Q: What does PET-OMAD-S (machine-learned potential) give for ZrSi2O6 (C222, orthorhombic) (under biaxial strain of -3% in the (100) plane)?
A: The cell volume per atom is 16.6 Å³/atom.